{"compound": "Na2CePaSe4", "space_group": "P2/m", "method": "r2SCAN+rVV10", "⟨V_Bader⟩(Na) [Å3]": 9.6, "⟨V_Bader⟩(Ce) [Å3]": 21.4, "⟨V_Bader⟩(Pa) [Å3]": 22.7, "⟨V_Bader⟩(Se) [Å3]": 37.5}
{"compound": "CaZr4N6", "space_group": "Cmcm", "method": "r2SCAN", "⟨V_Bader⟩(Ca) [Å3]": 11.9, "⟨V_Bader⟩(Zr) [Å3]": 10.9, "⟨V_Bader⟩(N) [Å3]": 14.6}